Simulation summary

| Crystal | Symmetry | System | Method | Surface relaxation Δz of the outer Rb atoms (relative to the slab center, outward positive) [Å] |
|---|---|---|---|---|
| Rb2Zn3S4 | Ibam, orthorhombic | (001) surface, top layer half a plane of Rb, then 2 S | DFT-r2SCAN | -0.50 |